Computed values

Formula  System  Theory  Remark  Initial-state energy (molecule next to the bond) referenced to the free gas and the bare glass [eV]
amorphous organosilica (SiCOH) with a quarter of its siloxane linkages replaced by Si-CH$_2$-Si (represented by Si$_{32}$C$_{16}$O$_{48}$H$_{32}$)  reaction Si-C + HCl → Si-Cl + H-C of one molecule with one Si-C bond, at one 1.9 Å Si–C linkage selected for a low-energy final state, target Si bonded to 1 O and 3 C, leaving C to 2 H and 2 Si, with Si–C–X angles of 108°, 109° and 117°  r²SCAN on r²SCAN+rVV10 geometries  not checked against measurements; the glass is a bond-switching model  0.03
Si$_{30}$B$_8$O$_{72}$ model of borosilicate glass with four B for every 15 Si  reaction Si-O + HF → Si-F + H-O of one molecule with one Si-O bond, for one representative 1.63 Å Si–O bond, attacked Si coordinated by 4 O, leaving O by 2 Si, Si–O–Si angle 124°  r²SCAN on r²SCAN+rVV10 geometries  not checked against measurements; the glass is a bond-switching model  -0.33
amorphous SiO$_2$ with one OH group per six Si atoms (Si$_{36}$O$_{75}$H$_6$ model)  reaction Si-OH + HF → Si-F + H2O of one molecule with one Si-OH bond, at one typical 1.61 Å bond of the attacked SiO4 unit, leaving O attached to 1 H and 1 Si, its other bond at 119° to this one  PBE0-D3(BJ) on r²SCAN+rVV10 geometries  not checked against measurements; the glass is a bond-switching model  -0.36
glassy TiO$_2$  reaction Ti-O + H2O → Ti-OH + H-O of one molecule with one Ti-O bond, a single typical 2.02 Å bond between the attacked Ti (bound to 6 O) and the leaving O (bound to 3 Ti, angles to the bond 101° and 138°)  r²SCAN on r²SCAN+rVV10 geometries  not checked against measurements; a learned potential made the glass; other bonds change too; the search is unsure in glasses with a metal  1.23
fluorosilicate glass (SiOF) with 7% F (modelled as Si36F8O68)  reaction Si-O + HCl → Si-Cl + H-O of one molecule with one Si-O bond, at one 1.59 Å bond picked as typical, with the attacked Si bonded to 1 F and 3 O, and the leaving O to 2 Si at an angle of 153° to the bond  PBE0-D3(BJ) on r²SCAN+rVV10 geometries  not checked against measurements; the glass is a bond-switching model  -0.25
amorphous hydrogenated silicon carbonitride (a-SiCN:H) containing 39 at.% hydrogen (Si$_{36}$N$_{22}$C$_{28}$H$_{54}$ model)  reaction Si-H + NH3 → Si-NH2 + H2 of one molecule with one Si-H bond, one representative 1.49 Å bond, attacked Si coordinated by 1 H and 3 C, leaving H by 1 Si  r²SCAN+rVV10  not checked against measurements; the glass is a bond-switching model  -0.10
Si$_{42}$C$_{10}$O$_{64}$ model of amorphous silicon oxycarbide containing 9 at.% carbon and no hydrogen  reaction Si-C + HF → Si-F + H-C of one molecule with one Si-C bond, for a representative 1.89 Å bond between the Si under attack (bound to 2 O, 2 C) and the leaving-group C (bound to 4 Si, at 82°, 112° and 120° to the bond)  rev-vdW-DF2 on r²SCAN+rVV10 geometries  not checked against measurements; the glass is a bond-switching model  -0.28
glassy Zn$_2$SiO$_4$  reaction Zn-O + H2O → Zn-OH + H-O of one molecule with one Zn-O bond, at one representative 1.9 Å Zn–O bond, attacked Zn coordinated by 4 O, leaving O by 1 Si and 2 Zn at 113° and 119° to that bond  rev-vdW-DF2 on r²SCAN+rVV10 geometries  not checked against measurements; a learned potential made the glass; other bonds change too; the search is unsure in glasses with a metal; includes a lasting rearrangement of the glass  -0.09
amorphous organosilicate dielectric (SiCOH) averaging 0.33 methyl groups per silicon atom (simulated as Si$_{30}$C$_{10}$O$_{55}$H$_{30}$)  reaction Si-O + H2O → Si-OH + H-O of one molecule with one Si-O bond, at one 1.63 Å bond in a bridge with Si–O–Si angle 151°, chosen for an energetically low product, nearest neighbours 3 O and 1 C for the attacked Si and 2 Si for the leaving O  PBE0-D3(BJ) on r²SCAN+rVV10 geometries  not checked against measurements; the glass is a bond-switching model  0.10
glassy Hf$_2$Si$_2$O$_5$N$_2$  reaction Si-O + H2O → Si-OH + H-O of one molecule with one Si-O bond, single representative site, bond length 1.59 Å, bond angle 129° at the leaving O, nearest neighbors 4 O for the attacked Si and 1 Si and 1 Hf for the leaving O  rev-vdW-DF2 on r²SCAN+rVV10 geometries  not checked against measurements; a learned potential made the glass; other bonds change too; the search is unsure in glasses with a metal  0.67
amorphous SiBCN with 8% H (modelled as Si28B24N54C8H10)  reaction B-N + NH3 → B-NH2 + H-N of one molecule with one B-N bond, at one 1.58 Å bond picked as typical, with the attacked B bonded to 3 N, and the leaving N to 3 B and 1 Si at angles of 103°, 106° and 136° to the bond  PBE0-D3(BJ) on r²SCAN+rVV10 geometries  not checked against measurements; the glass is a bond-switching model; other bonds change too; this glass's gap and easiest reactions may be those of defects  -0.55
glassy SiO$_2$  reaction Si-O + CH3OH → Si-OCH3 + H-O of one molecule with one Si-O bond, one bond selected for low E$_{TS}$, r = 1.64 Å, CN(attacked Si) = 4 O, CN(leaving O) = 2 Si, θ(Si–O–Si) = 128°  r²SCAN on r²SCAN+rVV10 geometries  not checked against measurements; a learned potential made the glass  0.02